First-principles data

Task: estimate the hybrid DFT (HSE06) result for a sheet of MnCrAl2O4Cl4 in Fmm2 (1 layer).
Answer: maximum spin magnetic moment on a single atom 3.371 Bohr magnetons

Q: What does DFT (PBE) give for a freestanding sheet of Pt2 Se6 V1 in C2/m (layer count 2) (remark: doubtful: the cells may differ in a second way, such as a distortion that only some of them made, so their differences needn't come from the stated change)?
A: The maximum spin magnetic moment on a single atom is 1.489 Bohr magnetons.

Task: estimate the hybrid DFT (HSE06) result for CsNiCl3 in P63/mmc.
Answer: maximum spin magnetic moment on a single atom 1.650 Bohr magnetons
As measured, CsNiCl3 (P63/mmc) has an ordered moment of 1 μB (hexagonal, for Ni, 1.6 K).

Task: estimate the DFT (r2SCAN) result for the N_O defect (next to 2 Al and 2 Y) in yttrium orthoaluminate (YAlO₃) in R32 (16.7% N-doped) (remark: doubtful).
Answer: maximum spin magnetic moment on a single atom 0.530 Bohr magnetons

Task: estimate the DFT (PBE) result for a neutral K vacancy in K2TaNbO6 in P4/mmm (30-atom cell).
Answer: maximum spin magnetic moment on a single atom 0.069 Bohr magnetons

Q: What does LDA+U give for FeOCl in Pmmn (remark: not the ground state)?
A: The maximum spin magnetic moment on a single atom is 4.212 Bohr magnetons.

Task: estimate the PBE+D3(BJ) result for the Bi_S defect (site 2 of 2) in Ba1 O6 S2 Sr1 in Pm (12.5% Bi-doped).
Answer: maximum spin magnetic moment on a single atom 0.235 Bohr magnetons

Q: What does DFT (PBEsol) give for the N_O defect (next to 1 Hf and 2 Ti) in Ge1 Hf1 O8 Ti1 Zr1 in Pm (6.25% N-doped) (remark: doubtful)?
A: The maximum spin magnetic moment on a single atom is 0.263 Bohr magnetons.

Q: What does DFT (PBEsol) give for N15 O1 Si12 in Pm (remark: doubtful)?
A: The maximum spin magnetic moment on a single atom is 0.005 Bohr magnetons.

Task: estimate the optB88-vdW result for O3-potassium chromium disulfide.
Answer: maximum spin magnetic moment on a single atom 2.936 Bohr magnetons
Experiment gives it an ordered moment of 3.04 μB (for Cr, powder neutron diffraction).

Task: estimate the LAK result for a freestanding sheet of As1 Cr2 P1 S8.
Answer: maximum spin magnetic moment on a single atom 2.989 Bohr magnetons

Q: What does DFT (PBEsol) give for a (112̄0)-oriented Cd1 Mn1 S2 surface in R3m (t_film = 6.1 Å) (remark: not the ground state)?
A: The maximum spin magnetic moment on a single atom is 4.175 Bohr magnetons.